Computed values

With LDA, we obtain for Hg3PI3 (Pm, monoclinic) (at the lattice parameters of Hg3AsI3) a conduction-band effective mass of 0.07 mₑ.
Calculations on Mg2Pb5S5Se2 (Cm) with r2SCAN yield a conduction-band effective mass of 0.27 mₑ.
With PBEsol, we obtain for SnB2O3F2 (P31m, trigonal) a conduction-band effective mass of 1.10 mₑ.
Calculations on In2LuYO6 (P-3m1, trigonal) with PBEsol yield a conduction-band effective mass of 0.30 mₑ.
Calculations on Ba2NaO6At (Fm-3m, cubic) with mBJ yield a conduction-band effective mass of 0.71 mₑ.
Calculations on ZrTiO4 (P-421m) with LDA (remark: doubtful) yield a conduction-band effective mass of 1.12 mₑ.
With rMGGAC, we obtain for Pb4HgS5 (I4) a conduction-band effective mass of 0.25 mₑ.
Calculations on In2GaAlN4 (Imm2) (+1% biaxial strain in the (001) plane) with PBEsol yield a conduction-band effective mass of 0.12 mₑ.
With HSE06, we obtain for ordered NaSe0.5S0.5 (P63mc, hexagonal) (under biaxial strain of -0.8% in the (10-10) plane) a conduction-band effective mass of 0.44 mₑ.
Calculations on PuNaCO5 (P63/mmc, hexagonal) ((11-20) in-plane biaxial strain of +3.6%, no out-of-plane cell relaxation) with PBEsol yield a conduction-band effective mass of 4.93 mₑ.
Calculations on PtZrS4 (C2/m, monoclinic) with LDA yield a conduction-band effective mass of 0.82 mₑ.
With HISS, we obtain for C6H10Cl4N4Pt (P-1, triclinic) (under 1.5 GPa) a conduction-band effective mass of 2.40 mₑ.
Calculations on ordered Ga0.2Al0.8P0.8As0.2 (R3m, rhombohedral) with TM yield a conduction-band effective mass of 0.33 mₑ.
Calculations on ordered Si0.5Ge2.5N4 (Pm, monoclinic) ([001]–[010] shear strain: +3.6%) with HSE06 yield a conduction-band effective mass of 0.30 mₑ.
With HSE06, we obtain for MgSn2O3 (Pmn21, orthorhombic) ((001) in-plane biaxial strain of +2%, no out-of-plane cell relaxation) (remark: doubtful) a conduction-band effective mass of 0.48 mₑ.
With PBEsol, we obtain for MgZn6S6Se (R3m) (at 1 GPa) a conduction-band effective mass of 0.17 mₑ.
Calculations on ordered Ba0.5Sr0.5GaF5 (Imm2, orthorhombic) with r2SCAN yield a conduction-band effective mass of 0.58 mₑ.
With TASK, we obtain for AlRbP (C2/m, monoclinic) (under uniaxial strain of -0.8% in the [010] direction) a conduction-band effective mass of 0.63 mₑ.
Calculations on PbMgPF (P4/nmm) with LDA (VWN) yield a conduction-band effective mass of 1.33 mₑ.
With AK13, we obtain for CuK4RbSb2 (R-3m, rhombohedral) a conduction-band effective mass of 1.20 mₑ.
With r2SCAN+rVV10, we obtain for C10H18Br2N4S2Sn (P-1, triclinic) (under uniaxial strain of -2.4% in the [010] direction) (remark: doubtful: the cells may differ in a second way, such as a distortion that only some of them made, so their differences needn't come from the stated change) a conduction-band effective mass of 2.99 mₑ.
With PBEsol, we obtain for Ac2ZnO4 (I4/mmm, tetragonal) (under biaxial strain of -1% in the (001) plane) a conduction-band effective mass of 0.48 mₑ.
Calculations on MoIn6O12 (R-3, rhombohedral) with HSE06 (remark: doubtful) yield a conduction-band effective mass of 0.30 mₑ.
Calculations on BaTl2Se2O8 (R-3m) with r2SCAN yield a conduction-band effective mass of 0.60 mₑ.